K2AgCrF6 (space group Fm-3m) by PBE+U => calculated gap between occupied and unoccupied bands at the sampled k-points (may overestimate the band gap, reported as 0 below 0.1 eV) 2.71 eV
Co$_2$Tl$_6$Na$_8$O$_9$ (space group No. 147) by PBE+U => calculated gap between occupied and unoccupied bands at the sampled k-points (may overestimate the band gap, reported as 0 below 0.1 eV) 0.51 eV
RuCo$_3$Li$_3$O$_8$ (space group No. 166) by r2SCAN meta-GGA => calculated gap between occupied and unoccupied bands at the sampled k-points (may overestimate the band gap, reported as 0 below 0.1 eV) 0.00 eV
Mn$_2$AuLi$_3$O$_4$ (space group No. 70) by r2SCAN meta-GGA => calculated gap between occupied and unoccupied bands at the sampled k-points (may overestimate the band gap, reported as 0 below 0.1 eV) 0.69 eV
V$_3$Mg$_2$O$_8$ (space group No. 159) by r2SCAN meta-GGA => calculated gap between occupied and unoccupied bands at the sampled k-points (may overestimate the band gap, reported as 0 below 0.1 eV) 0.63 eV
AgMn$_2$F$_6$ (space group No. 150) by PBE+U => calculated gap between occupied and unoccupied bands at the sampled k-points (may overestimate the band gap, reported as 0 below 0.1 eV) 0.10 eV
NiCrLi$_2$O$_4$ (space group No. 74) by PBE+U => calculated gap between occupied and unoccupied bands at the sampled k-points (may overestimate the band gap, reported as 0 below 0.1 eV) 0.00 eV
Ni$_3$La$_3$P$_7$ (space group No. 38) by DFT (PBE) => calculated gap between occupied and unoccupied bands at the sampled k-points (may overestimate the band gap, reported as 0 below 0.1 eV) 0.00 eV
Gd2GeMoO8 (space group I-4) by PBE+U => calculated gap between occupied and unoccupied bands at the sampled k-points (may overestimate the band gap, reported as 0 below 0.1 eV) 2.76 eV
Ni$_6$OF$_{11}$ (space group No. 38) by r2SCAN meta-GGA => calculated gap between occupied and unoccupied bands at the sampled k-points (may overestimate the band gap, reported as 0 below 0.1 eV) 0.94 eV
Cr$_2$Cd$_4$O$_7$ (space group No. 194) by PBE+U => calculated gap between occupied and unoccupied bands at the sampled k-points (may overestimate the band gap, reported as 0 below 0.1 eV) 0.00 eV
Cr$_6$Ti$_2$LiO$_{13}$ (space group No. 148) by r2SCAN meta-GGA => calculated gap between occupied and unoccupied bands at the sampled k-points (may overestimate the band gap, reported as 0 below 0.1 eV) 0.00 eV